Computed values

clean α-Al2O3(0001), surface Al atom (bonded to 3 O, and to S of the adsorbate; 0.3 Å above the adsorbate-free surface's top heavy atom) beside intact adsorbed MeSH, adsorbate coverage of 0.73 per nm² by r2SCAN ΔSCF on r2SCAN+rVV10 geometries (remark: its lab check passed, but had no case like this) => Al 2p3/2 CLS relative to the substrate component -0.28 eV, Al 2p3/2 CLS in the initial-state approximation, relative to the substrate peak -0.51 eV, screening component of the substrate-referenced aluminum 2p3/2 binding-energy shift 0.23 eV